compound; symmetry; case; experiment; method; remark; result
MnVC2; P-6m2; (11-20) surface, 8.0 Å film; -; PBEsol; doubtful; electronic DOS in a window of about ±0.2 eV centered on the Fermi energy 0.609 states/eV per atom
ordered Si0.5Ge2.5N4; No. 6; neutral germanium vacancy (V_Ge) (site 2 of 5), calculated in a cell of 28 atoms; -; LDA; -; "calculated largest spacing between adjacent energy levels near the Fermi level 1.826 eV; calculated HOMO-LUMO gap 0.000 eV"
In3NAs2; No. 156; neutral antisite nitrogen on the arsenic sublattice (N_As) (site 2 of 2), calculated in a cell of 24 atoms; -; PBE; -; electronic DOS in a window of about ±0.4 eV centered on the Fermi energy 0.141 states/eV per atom
B1 silicon carbide; -; (0 0 1) surface, film 12.2 angstroms in thickness; SiC (hexagonal, P63mc): mean surface energy = 3 J/m²; PET-OMat-S (machine-learned potential); -; γ_surf 1.21 J/m2
MnW3Co2Ni2; No. 42; -; -; LDA; -; enthalpy of formation -0.02 eV per atom
FeNi3B4; Pm; Mo substituting for Fe, 1 in 4; -; SevenNet-l3i5 (machine-learned potential); -; substitution energy 0.06 eV
GaAl2P2As; No. 44; (0 1 0) surface, film 9.8 angstroms in thickness; -; r2SCAN; -; conduction band minimum below the vacuum level 4.46 eV
MoSi4C5; No. 156; gallium substituting for silicon (Ga_Si) (site 4 of 4), sublattice concentration 1/16; -; r2SCAN; -; "cell length a 3.110 Å; c-axis lattice parameter 13.10 Å; average nearest-neighbor distance at the 4-coordinate dopant site 2.022 Å; volume change per atom 0.933 %"
niobium metal; -; (3 1 1) surface, film 5.0 angstroms in thickness; Nb (Im-3m): mean surface energy = 2.1 J/m² (high temperature, printed temperature unit doubtful); EAM (force field); -; γ_surf 2.04 J/m2
Si3C5; No. 215; -; -; revPBE; -; calculated energy band gap 1.40 eV
Ge2Si3; R3m; neutral Li interstitial, 40-atom cell; -; r2SCAN; -; "calculated largest spacing between adjacent energy levels near the Fermi level 0.712 eV; calculated HOMO-LUMO gap 0.000 eV"
ordered Ta0.5Nb0.5C; No. 166; (11-20) surface, film 4.7 angstroms in thickness; -; PBEsol; -; calculated energy band gap 0.00 eV
CoNi3B2; No. 42; (1 1 0) surface, film 7.2 angstroms in thickness; -; WC; -; WF 4.67 eV
In6As5Sb; No. 8; -; -; PET-OMAD-S (machine-learned potential); -; lowest q = 0 optical phonon frequency ν_opt (minus sign if imaginary) 39.58 cm^-1
CSi3; No. 115; -; -; PBEsol; -; electronic DOS in a window of about ±0.4 eV centered on the Fermi energy 0.149 states/eV per atom
L12 Ni3Pd; -; -; -; PBEsol; -; "electronic DOS in a window of about ±0.4 eV centered on the Fermi energy 1.507 states/eV per atom; electron spin polarization in an energy window around EF -62.83 %; Hill shear modulus 95.81 GPa; Hill Young's modulus EH 250.6 GPa; highest zone-center phonon frequency of the computed cell 275.7 cm^-1; maximum local spin moment 0.710 Bohr magnetons"